* GdPt3 (Pm-3m), (111) surface, 11.8 Å film: GGA-PBEsol magnetic moment per atom 1.76 μB/atom
* iron (Fe), (001)-oriented film, ~8 Å thick, outermost Fe replaced by Ni: DFT-LDA (remark: doubtful: the cells may be in different spin or electronic states, so their differences needn't come from the stated change) magnetic moment per atom 1.57 μB/atom
* CrFeAs (P4/nmm), (100) surface, 5.4 Å film: GGA-PBEsol (remark: doubtful) magnetic moment per atom 0.97 μB/atom
* tricobalt boride (Co$_{3}$B) (No. 62), (001) face, 4.3 Å thin film: GGA-PBEsol magnetic moment per atom 0.95 μB/atom
* NiFe(001) slab (No. 51), 8.6 Å thin film: r²SCAN magnetic moment per atom 1.87 μB/atom
* PdNi$_{4}$ (No. 166): GGA-PBE magnetic moment per atom 0.61 μB/atom
* orthorhombic MnP (Pnma), (001) surface, 11.7 Å film: MS2 magnetic moment per atom 0.89 μB/atom
* NbMnP(010) slab (No. 62), 5.4 Å thin film: r²SCAN magnetic moment per atom 0.97 μB/atom
* MnAs (Pnma), (100) surface, 10.8 Å film: GGA-PBE magnetic moment per atom 1.23 μB/atom
* Mn$_{3}$Sn(0001) slab (No. 194), 6.4 Å thin film: RPBE magnetic moment per atom 1.59 μB/atom
* NiAs-type chromium antimonide(10$\bar{1}$0) slab, 10.3 Å thin film: GGA-PBE magnetic moment per atom 1.47 μB/atom
* Cr$_{3}$Te(110) slab (No. 225), 4.2 Å thin film: DFT-LDA magnetic moment per atom 0.00 μB/atom
* titanium (Ti), (001)-oriented film, ~12 Å thick, outermost Ti replaced by Fe: DFT-LDA magnetic moment per atom 0.63 μB/atom
* vanadium monoselenide (VSe) (No. 194): PW91 (remark: not the ground state) magnetic moment per atom 0.99 μB/atom
* FeNiB$_{2}$(110) slab (No. 38), 4.1 Å thin film: GGA-PBEsol (remark: doubtful) magnetic moment per atom 0.20 μB/atom
* CdI2-type iron(II) iodide, 2D sheet, 1L nanosheet: rev-vdW-DF2 (remark: not the ground state) magnetic moment per atom 1.33 μB/atom
* thortveitite-type copper pyrophosphate: r²SCAN magnetic moment per atom 0.18 μB/atom
* Sr$_{2}$Ba$_{2}$IrRhO$_{8}$ (No. 38): GGA-PBEsol magnetic moment per atom 0.09 μB/atom
* CoNi$_{2}$, (0001)-oriented film, t$_{film}$ ≈ 12 Å, surface ∥ parent {111}_cubic, outermost Ni → Pt: GGA-PBEsol magnetic moment per atom 0.87 μB/atom
* VTaO$_{4}$ (No. 31): GGA-PBE magnetic moment per atom 0.33 μB/atom
* fct CoPt(110) slab, 5.6 Å thin film: GGA-PBEsol magnetic moment per atom 1.21 μB/atom
* inverse Heusler Mn$_{2}$CoAl(110) slab, 4.0 Å thin film: GGA-PBEsol magnetic moment per atom 2.12 μB/atom
* CoFe (Cmmm): GGA-PBE magnetic moment per atom 2.17 μB/atom; vs lab value: CoFe (phase not stated): saturation moment per atom = 2.4 μB (293 K)
* L21 MnNi$_{2}$Sb(110) slab, 4.2 Å thin film: GGA-PBEsol magnetic moment per atom 1.20 μB/atom
* manganese aluminum germanide (MnAlGe), (001)-oriented film, ~12 Å thick, outermost Al replaced by Mg: GGA-PBE magnetic moment per atom 0.64 μB/atom
* cobalt (Co) (No. 225): GGA-PBEsol magnetic moment per atom 1.64 μB/atom; vs lab value: saturation moment per atom = 1.751 μB (fcc, extrapolated from measurements above the hcp-fcc transformation)
* manganese selenide (MnSe), (001)-oriented film, ~8 Å thick, outermost Mn replaced by Fe: GGA-PBEsol magnetic moment per atom 1.84 μB/atom
* RuFe, (110) film, about 8 Å thick, with Ni for the outermost Ru: GGA-PBE magnetic moment per atom 1.93 μB/atom
* FeCoB2 (Pmc21): GGA-PBE magnetic moment per atom 0.28 μB/atom
* CeGa2Al2 (I4/mmm), (100) surface, 4.2 Å film: GGA-PBEsol magnetic moment per atom 0.21 μB/atom
* Hf$_{3}$Fe$_{3}$Pb$_{2}$Ge (No. 174): GGA-PBE magnetic moment per atom 0.50 μB/atom
* Mn$_{2}$GaAl (No. 47): r²SCAN magnetic moment per atom 1.34 μB/atom